{"compound": "β-Si3N4", "space_group": "P63/m", "system": "neutral N vacancy (site 1 of 2), 28-atom cell, Si-rich", "method": "LDA", "remark": "doubtful: it includes the strain energy of another functional's geometry", "formation energy [eV]": 3.91}
{"compound": "Si4C3Ge", "space_group": "Amm2", "system": "neutral Ge vacancy, 32-atom cell", "method": "LAK", "density of states within about 0.4 eV of the Fermi level [states/eV per atom]": 0.085}
{"compound": "SnSi2Ge3", "space_group": "I-4m2", "system": "In substituting for Sn, 1 in 5", "method": "PBE", "lattice constant a [Å]": 4.069, "lattice constant c [Å]": 17.70, "mean distance from the doped site to its 4 nearest neighbours [Å]": 2.615, "change in volume per atom [%]": -0.028}
{"compound": "Cr1 O8 Ta2 Ti1", "space_group": "#44", "method": "BLYP", "net magnetic moment [μB/atom]": 0.32}
{"compound": "ZrTiO4", "space_group": "Pmn21", "system": "(100) surface, 7.8 Å film", "method": "vdW-DF-C09", "electron affinity [eV]": 3.41}
{"compound": "Al1 Nb1 O4", "space_group": "#65", "method": "PBE", "volume [Å³/atom]": 10.6}
{"compound": "Al2Cu", "space_group": "P-3m1", "system": "neutral Cu interstitial, 27-atom cell, Cu-rich", "method": "PBE", "formation energy [eV]": 1.46}
{"compound": "La1 O1 S1(110) slab", "space_group": "#64", "system": "10.7 Å slab", "method": "PBEsol", "mean distance to the nearest neighbour [Å]": 2.209, "distance between the film's outermost nuclei [Å]": 9.674, "shortest distance between two atoms [Å]": 2.100}
{"compound": "6H-ZnS", "space_group": "P63mc", "system": "(10-10) surface, 7.8 Å film", "method": "HSE06@PBE", "ionization energy [eV]": 5.87, "measured": "ZnS (phase not stated): ionisation energy = 7.5 eV"}
{"compound": "Hg1 S1(10-10) slab", "space_group": "#186", "system": "10.8 Å slab", "method": "PBEsol", "ionization energy [eV]": 5.04, "measured": "Hg1 S1 (phase not stated): ionisation energy = 5.9 eV (photoelectric threshold)"}
{"compound": "Ge4 S2 Se1 Te1", "space_group": "#6", "method": "rev-vdW-DF2", "computed widest gap near the Fermi level [eV]": 0.636, "computed gap between filled and empty levels [eV]": 0.636}
{"compound": "orthorhombic BaH2(001) slab", "system": "11.6 Å slab", "method": "PBEsol+D3(BJ)", "electron affinity [eV]": 1.16}